DFT results

Compound  Symmetry  Case  Functional  Remark  Result
β-Ga$_2$O$_3$ (010) surface without adsorbates  -  surface Ga atom (bonded to 3 O, and to N of the adsorbate; level with the adsorbate-free surface's top heavy atom) beside the adsorbed product of the step NH3 → NH2* + H* (NH3 dissociates at a bond to H), coverage 0.73 per nm²  PBEsol ΔSCF on r2SCAN+rVV10 geometries  its lab check passed, but had no case like this; the surface is metastable, as it has a lower form; the product may have lower forms  binding energy offset of the gallium 2p3/2 photoemission peak from the substrate's own peak -0.01 eV
ZrO$_2$ with the monoclinic P21/c structure and dual cation substitution by Ga (6.25%) and V (6.25%)  -  stress-free, one quasi-random Zr28Ga2V2O64 cell  r2SCAN+rVV10  -  effective coordination number of V 4.3; mean bond length around V 1.811 Å
1:1 complex formation in water (Sb(H$_3$SiO$_4$)(OH)$_2$ + H$_4$SiO$_4$ ⇄ Sb(H$_3$SiO$_4$)$_2$(OH)(H$_2$O))  -  ligand, in any protonation state: silicate  r2SCAN-D4/SMD//B3LYP-D4 with no outer waters  not checked against measurements, and ωB97M-V/SMD's mean absolute error on binding constants is 9.3 log units  logarithm of the equilibrium constant (log_10 K) at 25 °C -0.3
near-interfacial O_i defect in an a-La$_2$O$_3$/a-SiO$_2$ stack  -  3.2 Å into the amorphous La2O3 from interface 1, bonded to 4 La + 1 O at charge +2, bonded to 4 La at charge -2  r2SCAN meta-GGA  one site in one model; a metastable level in HSE06; includes a wider rearrangement of the stack; the defect moves or rebonds away from this site; not converged with the cell's size; its depth differs with its charge; the same calculation in HSE06 missed its lab check  (0/-1) charge transition level above the a-La$_2$O$_3$ VBM 1.17 eV; (-1/-2) charge transition level above the a-La$_2$O$_3$ VBM 0.38 eV
amorphous In-Ga-Zn oxide (In:Ga:Zn = 5:1:6)  -  O atom (bonded to 3 In; 3.03 Å from the defect) at an O vacancy (charge +2; the missing O was bonded to 3 In; nearest metals In at 2.1 Å, In at 2.3 Å, In at 2.4 Å, In at 3.0 Å and In at 3.2 Å)  LAK on r2SCAN geometries  such values missed their lab check; a learned potential made the glass  ¹⁷O QCC (C_Q) 5.38 MHz
RP-structured Ba$_4$Ti$_3$O$_{10}$  -  (001) film at -2% biaxial strain, space group Fmm2, the ideal Ruddlesden-Popper cell's axes a ≤ b  GGA-PBEsol  not checked against measurements; functionals disagree on whether it's polar; the soft mode is very sensitive to the pseudopotentials; the cell is polar, so this may be a frozen ferroelectric's response  ionic polarization P$_{ion}$ (nominal charges) 2.0 μC/cm²
zinc-blende SiGe  F$\bar{4}$3m  Cr substitutional on Si, an ordered alloy, charge 0, spin 1, about Td symmetry, nucleus: Ge with 3 Si at 2.39 Å and 1 Cr at 2.48 Å, 2.48 Å from the atom with the most spin, mean of 4 alike  HSE06 hybrid DFT  may be spin-contaminated; the isotropic part lacks core polarization  a$_{iso}$(⁷³Ge) 38.4 MHz; b(⁷³Ge) (hyperfine tensor with A∥ = a + 2b) 5.64 MHz
a-InZnO (In:Zn = 1:5)  -  Zn atom (bonded to 4 O; 3.38 Å from the defect) at interstitial H (charge -1; as a hydroxyl; nearest metals Zn at 2.0 Å, Zn at 2.3 Å, Zn at 2.5 Å, Zn at 2.5 Å and Zn at 2.8 Å)  r2SCAN meta-GGA  not checked against measurements; a learned potential made the glass; it may ionize in a larger cell; metals trap two of the electrons, and in HSE06 such forms are almost never as stable as charge +1; without the cell's charged background, about 0.2 eV higher per unit of positive charge; with the core hole its sign may differ  initial-state Zn 1s core-level binding energy shift relative to the Zn average in the defect-free film -0.23 eV; initial-state Zn 1s core-level binding energy shift relative to the same atom in the defect-free structure -0.29 eV
In-Ga-Zn oxide (amorphous, 1:1:4 metal atomic ratio)  -  O atom (neighbours Ga at 1.88 Å (which has 4 O), Zn at 2.00 Å (4 O), In at 2.21 Å (6 O), Zn at 2.35 Å (4 O)), defect-free, quenched sample 6  r2SCAN meta-GGA  not checked against measurements; a learned potential made the glass  initial-state O 1s core-level binding energy shift relative to the O average in the defect-free film 0.49 eV
clean surface of InGaZnO$_4$ in the amorphous phase  -  N atom (in C2H6N; bonded to 2 C, and to Ga of the surface) of the adsorbed product of the step Ta(NMe2)5 → Ta(NMe2)4* + NMe2*, coverage 0.86 per nm²  r2SCAN ΔSCF on r2SCAN+rVV10 geometries  not checked against measurements; one small patch, and a learned potential made the glass; the product may have lower forms  core-level N 1s binding-energy shift relative to N bonded to 2 C and Ta in gaseous Ta(NMe2)5, a mean over 5 such atoms 1.08 eV; initial-state N 1s chemical shift relative to N bonded to 2 C and Ta in gaseous PDMAT, averaged over 5 such sites 1.90 eV; core-hole screening contribution to the nitrogen 1s shift relative to N bonded to 2 C and Ta in gaseous Ta(NMe2)5, mean of 5 such atoms -0.82 eV
bare (110)-oriented molybdenum surface  -  N atom (in C8H20N2Si; bonded to 2 C and Si, and to Mo of the surface) of reacted SiH2(NEt2)2 (split into C8H21N2Si (on Mo) and H (on Mo)), coverage 0.65 per nm²  r2SCAN on r2SCAN+rVV10 geometries  other products may be lower  Bader charge on N in the ground state -1.44 e; Bader charge on N in the core-hole state, including the charge of the hole -1.31 e; extra electrons in the adsorbate's Bader volumes with the core hole relative to the ground state (overestimate of charge transfer) 0.73
4H-SiC (P63mc) with V on 6.25% of the Si sites (3.0×10²¹ cm⁻³)  -  periodic array of neutral dopants, site beside 4 C (quasi-cubic), at the undoped r2SCAN lattice, no spin-orbit coupling  LAK on r2SCAN geometries  not checked against measurements  calculated forbidden energy gap of the dopant-free host 3.008 eV